transition-state theory on RPBE//r2SCAN+rVV10 run on α-cristobalite SiO2(101) with 4.9 single silanols per nm², reaction O-GaEt2* + H2 → O-GaHEt* + C2H6 (co-reactant's ligand exchange; following O-H* + GaEt3 → O-GaEt2* + C2H6; the grafted Ga is bonded to one O and one OH of the surface), 1.63 nm² cell (remark: r2SCAN+rVV10 missed its lab check on barriers) finished: log10 reaction rate (s⁻¹ per free site, from the gas, 1 Torr, 100 °C) = -18.2, log10 reaction rate (s⁻¹ per free site, from the gas, 1 Torr, 200 °C) = -13.4, log10 reaction rate (s⁻¹ per free site, from the gas, 1 Torr, 300 °C) = -10.3, log10 reaction rate (s⁻¹ per free site, from the gas, 1 Torr, 400 °C) = -8.1
HSE run on baddeleyite-type hafnium oxide, nearest-neighbor Sn_Hf–S_O pair, charge +1, spin 1/2, on the O site with 3 Hf at a mean 2.08 Å, about C1 symmetry, nucleus: O with 4 Hf at 2.15 to 2.24 Å, 2.84 Å from the atom with the most spin (remark: this charge is never the stable one) finished: integrated p spin density inside the atomic PAW sphere = 0.031 electrons